Simulation summary

α-cristobalite SiO2(101) with 4.9 single silanols per nm², after adsorbing 4.9 HCl per nm², 1.63 nm² cell; r2SCAN+rVV10; mean Bader charge per added chlorine atom bonded to 1 H: -0.43 e; r(Cl-H), average bond length for added Cl atoms bonded to 1 H: 1.344 Å
initially bare In2O3(111) slab in the bixbyite structure with 3.4 O/nm² removed and 2 Cl added in place of each, 1.78 nm² cell; r2SCAN+rVV10 (remark: a rebuilt layer, which a real surface needn't reach); mean Bader charge per added chlorine atom bonded to 3 In: -0.62 e; r(Cl-In), average bond length for added Cl atoms bonded to 3 In: 2.705 Å
HCl-adsorbed Ge(100) (θ = 6.3 HCl/nm², clean starting surface: p(2×2), buckled dimers), 1.28 nm² cell; r2SCAN+rVV10 (remark: a rebuilt layer, which a real surface needn't reach); mean Bader charge per added hydrogen atom bonded to 1 Ge: -0.27 e; r(H-Ge), average bond length for added H atoms bonded to 1 Ge: 1.524 Å
amorphous HfO2 surface with a starting OH density of 6.7 nm⁻², of which 6.7 nm⁻² has been replaced by chlorine, 1.20 nm² cell; r2SCAN+rVV10 (remark: a rebuilt layer, which a real surface needn't reach; one patch of a glass that a learned potential made); mean Bader charge per added chlorine atom bonded to 2 Hf: -0.67 e; r(Cl-Hf), average bond length for added Cl atoms bonded to 2 Hf: 2.586 Å
a-TiO2(101) (a = anatase), initially bare, with 2.6 O per nm² each replaced by 2 Cl, 1.16 nm² cell; r2SCAN+rVV10; mean Bader charge per added chlorine atom bonded to 1 Ti: -0.51 e; r(Cl-Ti), average bond length for added Cl atoms bonded to 1 Ti: 2.211 Å
restructured a-InGaZnO4 with OH groups after adsorption of 5.2 HF molecules per nm², 1.16 nm² cell; r2SCAN+rVV10 (remark: a rebuilt layer, which a real surface needn't reach; one patch of a glass that a learned potential made); mean Bader charge per added hydrogen atom bonded to 1 O: 0.64 e; r(H-O), average bond length for added H atoms bonded to 1 O: 1.003 Å
bare Al(100) following fluorine adsorption, 9.4 × 10¹⁴ cm⁻² F added, 1.27 nm² cell; r2SCAN+rVV10 (remark: a rebuilt layer, which a real surface needn't reach); mean atoms-in-molecules (AIM) charge on added F attached to 2 Al and sitting more than 0.6 Å below the highest of them: -0.95 e; average distance between added F and its bonded Al neighbors (2 in all, at least one more than 0.6 Å above it): 1.810 Å
initially bare amorphous Al2O3, after replacing 5.4 O per nm² by 2 Cl each, 1.11 nm² cell; r2SCAN+rVV10 (remark: a rebuilt layer, which a real surface needn't reach; one patch of a glass that a learned potential made); mean Bader charge per added chlorine atom bonded to 1 Al: -0.82 e; r(Cl-Al), average bond length for added Cl atoms bonded to 1 Al: 2.134 Å
AlN(10-10), with one OH on each top Al and one H on each top N, after adsorbing 8.6 HCl per nm², 0.93 nm² cell; r2SCAN+rVV10 (remark: a rebuilt layer, which a real surface needn't reach; the starting surface has a lower form); mean Bader charge per added hydrogen atom bonded to 1 O: 0.64 e; r(H-O), average bond length for added H atoms bonded to 1 O: 1.014 Å
initially unmodified, bare monoclinic ZrO2(-111) in which 6.8 O per square nanometre have each given way to 2 Br, 1.33 nm² cell; r2SCAN+rVV10 (remark: a rebuilt layer, which a real surface needn't reach); mean Bader charge per added bromine atom bonded to 2 Zr: -0.61 e; r(Br-Zr), average bond length for added Br atoms bonded to 2 Zr: 2.747 Å
initially bare bixbyite Y2O3(111), after replacing 3.1 O per nm² by 2 Cl each, 1.94 nm² cell; r2SCAN+rVV10 (remark: a rebuilt layer, which a real surface needn't reach); mean Bader charge per added chlorine atom bonded to 3 Y: -0.77 e; r(Cl-Y), average bond length for added Cl atoms bonded to 3 Y: 2.801 Å
a rearranged form of hydroxylated hexagonal La2O3(0001), with OH, after adsorbing 5.0 HCl per nm², 1.20 nm² cell; r2SCAN+rVV10 (remark: a rebuilt layer, which a real surface needn't reach); mean Bader charge per added chlorine atom bonded to 2 La: -0.75 e; r(Cl-La), average bond length for added Cl atoms bonded to 2 La: 2.904 Å
initially clean beta-Si3N4(10-10) after adsorption of 1.5 × 10¹⁴ HF molecules/cm², 1.32 nm² cell; r2SCAN+rVV10 (remark: a rebuilt layer, which a real surface needn't reach); mean Bader charge per added fluorine atom bonded to 1 Si: -0.87 e; r(F-Si), average bond length for added F atoms bonded to 1 Si: 1.582 Å
Si(100)(2×1)-Cl (one Cl atop each dimer atom) with 1.7 F per nm² substituted for Cl, 1.18 nm² cell; r2SCAN+rVV10; mean Bader charge per added fluorine atom bonded to 1 Si: -0.87 e; r(F-Si), average bond length for added F atoms bonded to 1 Si: 1.602 Å
Si0.5Ge0.5(100)-(2×1) with one H per dimer atom, after taking up 0.8 HF per nm², 1.23 nm² cell; r2SCAN+rVV10 (remark: a rebuilt layer, which a real surface needn't reach; one random arrangement of the alloy); mean Bader charge per added fluorine atom bonded to 1 Si: -0.89 e; r(F-Si), average bond length for added F atoms bonded to 1 Si: 1.619 Å
initially bare Cu(110), after adsorbing 5.6 F per nm², 0.72 nm² cell; r2SCAN+rVV10; mean Bader charge per added fluorine atom bonded to 2 Cu: -0.68 e; r(F-Cu), average bond length for added F atoms bonded to 2 Cu: 1.906 Å